Calculations on Cu replacing Pt (3-fold site) in GePd4Pt2Si2 [P1, triclinic] (1 in 6) with DFT-PBEsol yield a substitution energy of 0.66 eV.
With PET-OMAD-S (machine-learned potential), we obtain for Cd replacing Al (site 2 of 3) in Al3B2P5 [R3m, rhombohedral] (1 in 9) a substitution energy of 1.77 eV.
With DFT-PBEsol, we obtain for Zr replacing Ti in As2C2Nb3Ti [P3m1, trigonal] (1 in 4) a substitution energy of 0.01 eV.
With r²SCAN+rVV10, we obtain for Ge substituting for Si in SrRhCoSi2 [I-4m2] (1 in 10) a substitution energy of 0.27 eV.
Calculations on In replacing Mg in Al2Mg3Pt3 [P63/mcm, hexagonal] (1 in 12) with DFT-r2SCAN yield a substitution energy of 0.29 eV.
With BLYP, we obtain for Pt substituting for Pd in TaPd2 [Immm] (1 in 18) (remark: doubtful: it includes the strain energy of another functional's geometry) a substitution energy of -0.56 eV.
Calculations on Sb replacing Te in MnTe (manganese telluride) [I-4m2, tetragonal] (1 in 16) with vdW-DF-C09 (remark: doubtful: it includes the strain energy of another functional's geometry) yield a substitution energy of 1.65 eV.
Calculations on Hf substituting for Ti in Zn2TiO4 [P4322] (1 in 4) with vdW-DF2 (remark: doubtful: it includes the strain energy of another functional's geometry) yield a substitution energy of -1.16 eV.
Calculations on Se replacing Si (site 3 of 5) in 15R-silicon carbide [R3m, rhombohedral] (1 in 35) with DFT-r2SCAN yield a substitution energy of 6.54 eV.
Calculations on Sb substituting for S (site 1 of 3) in MgZn5S3Te3 [P3m1] (1 in 9) with DFT-PBEsol yield a substitution energy of 2.15 eV.
With DFT-PBEsol, we obtain for Cu replacing Zn in As3GeInZn [Cm, monoclinic] (1 in 6) a substitution energy of 0.73 eV.
Calculations on Co substituting for Hg in β-HgS [F-43m] (1 in 16) with DFT-HSE06 (remark: doubtful: it includes the strain energy of another functional's geometry) yield a substitution energy of -1.26 eV.
Calculations on Br replacing Te (site 2 of 5) in ordered PtS0.75Te1.25 [P3m1, trigonal] (1 in 20) with rVV10 yield a substitution energy of 0.13 eV.
With DFT-r2SCAN, we obtain for N replacing O (next to 2 Te) in CaTeO4 (calcium tellurate) [Pbcn, orthorhombic] (1 in 32) a substitution energy of 4.57 eV.
Calculations on Ni replacing Al (5-fold site) in Al3Ca2MgZn4 [C222, orthorhombic] (1 in 9) with DFT-r2SCAN (remark: doubtful: it includes the strain energy of another functional's geometry) yield a substitution energy of 0.57 eV.
With DFT-PBEsol, we obtain for vanadium replacing Ti in AlCTaTi [P-6m2, hexagonal] (1 in 8) a substitution energy of 0.65 eV.
Calculations on Bi replacing Te (site 2 of 2) in Al2CaTe4 [Cccm, orthorhombic] (1 in 16) with DFT-HSE06 (remark: doubtful: it includes the strain energy of another functional's geometry) yield a substitution energy of 2.14 eV.
Calculations on P substituting for C (5-fold site) in Mg2C3 [C2/m] (1 in 24) with PBEsol+D3(BJ) (remark: doubtful: it includes the strain energy of another functional's geometry) yield a substitution energy of 1.03 eV.
Calculations on Ga substituting for B (9-fold site) in ZrNbB2 [C2] (1 in 14) with DFT-r2SCAN yield a substitution energy of 1.76 eV.
Calculations on Ta replacing Zr (site 2 of 2) in HfScZr2 [Pnma, orthorhombic] (1 in 16) with optB88-vdW (remark: doubtful: it includes the strain energy of another functional's geometry) yield a substitution energy of 0.49 eV.
With MACE-MPA-0 (machine-learned potential), we obtain for Zn replacing Pt (site 5 of 7) in Ag5Pt7 [Cm, monoclinic] (1 in 21) a substitution energy of -0.92 eV.
Calculations on Cd replacing Cu in CuF3 (copper(III) fluoride) [Im-3, cubic] (1 in 8) with DFT-r2SCAN yield a substitution energy of -1.04 eV.
Calculations on Cd substituting for Co in Ba2CoReO6 [Fm-3m] (1 in 4) with DFT-r2SCAN (remark: not the ground state) yield a substitution energy of 0.39 eV.
Calculations on Ge replacing Sb (site 2 of 3) in ordered In0.5Al0.5P0.25Sb0.75 [P1, triclinic] (1 in 12) with r²SCAN+SOC (remark: doubtful: it includes the strain energy of another functional's geometry) yield a substitution energy of 0.86 eV.